Simulation summary

monoclinic MoReS₄ (Pm, #6) by rev-vdW-DF2 -> volume 18 Å³/atom
rhombohedral ScInO₃ (R3c, #161), Ti_In center, 1 in 8 by GGA-PBEsol -> calculated widest gap near the Fermi level 2.962 eV, calculated gap between filled and empty levels 0.000 eV
monoclinic ordered GeS₀.₅Se₀.₅ (P2₁/m, #11) by DFT-LDA (remark: doubtful: it includes the strain energy of another functional's geometry) -> formation energy -0.3 eV/atom
cubic ordered Na₀.₇₅Li₁.₂₅O (P4̄3m, #215) by MACE-MPA-0 (machine-learned potential) -> volume 11 Å³/atom
YCI (C2/m), neutral C interstitial, 24-atom cell, from the pure elements by r²SCAN+rVV10 (remark: doubtful: it includes the strain energy of another functional's geometry) -> formation energy 1.9 eV
CoNiSi2 (Pmm2), (110) surface, 8.6 Å film by r²SCAN (remark: doubtful) -> work function 5.0 eV
trigonal ScInGaN₃ (P3m1, #156), (112̄0) surface, 7.9 Å film by r²SCAN -> work function 4.4 eV
hexagonal ZrMoCS (P6̄m2, #187), P_S center (next to 6 Mo), 25% P by GGA-PBEsol -> lattice constant a 3.303 Å, lattice constant c 11.58 Å, mean distance from the doped site to its 6 nearest neighbours 2.528 Å, change in volume per atom -0.437 %